Crystal & System & Theory & Remark & Excess stress per face along the cell's 7.24 Å edge (positive if tensile) [N/m] & Excess stress per face perpendicular to the cell's 7.24 Å edge (positive if tensile) [N/m] & Magnitude of the shear excess stress per face along the cell's 7.24 Å edge [N/m] \\
\hline
a free-standing (111) film of 5 cation layers cut from rhombohedral (R3) HfO2 & indexed on a 5.1 × 5.1 × 5.1 Å cell, at +1.5% biaxial strain, bare, faces named by its polarization as cut & r2SCAN+rVV10 & not checked against measurements; the film left that phase as it relaxed, and what it became depends on the search & -0.37 & 1.89 & 1.38 \\